First-principles data

formula, system, theory, remark, result
CH3 adsorbed on Co/Si-terminated CoSi(100) precovered with 1.9 (Cp) per nm², 1.56 nm² cell, optB88-vdW//rev-vdW-DF2, the same calculation in rev-vdW-DF2 missed its lab check on clean surfaces, adsorption energy ΔE_ads (exothermic negative) -2.19 eV
amorphous Ta72N18O10, melt-quenched, r²SCAN on PBEsol geometries, a learned potential made the glass, Ta share of the Fermi-level PDOS (approx.) 96 %; N share of the Fermi-level PDOS (approx.) 2 %; O share of the Fermi-level PDOS (approx.) 2 %
"fluorinated bixbyite In2O3(111), with 3.4 F per nm²", "reaction In* + F* + NH3(g) → In(NH2)* + HF(g) at a top In atom (originally bonded to 3 O and 3 F), 1.78 nm² cell", RPBE//r²SCAN+rVV10, not checked against measurements, reaction energy for uptake of the ligand 0.63 eV
aqueous-phase attack of the HF2⁻ ion that cleaves the Si–N bond of SiF3-NHSi(NH2)3 (a cluster representing silicon nitride), "microsolvated by 3 extra waters, 1 mol/L etchant, associative route", ωB97M-V/C-PCM//B3LYP-D4, this method missed its lab check, "complexation free energy at 25 °C (reactant complex minus separated reactants) 34.0 kJ mol⁻¹; Gibbs free energy of the first transition state (Si-F bond formation) relative to the separated reactants at 25 °C 48.6 kJ mol⁻¹; ΔG of the first intermediate (adduct) vs. separated reactants at 25 °C -25.6 kJ mol⁻¹; G_rel(TS2) at 25 °C (Si–F bond making, isolated reactants = 0) 5.4 kJ mol⁻¹; G_rel of intermediate 2 (adduct, 25 °C, reference: reactants at infinite separation) -36.2 kJ mol⁻¹; Gibbs energy ΔG of transition state 3 (hydrogen transfer step) with respect to infinitely separated reactants at 25 °C -7.0 kJ mol⁻¹"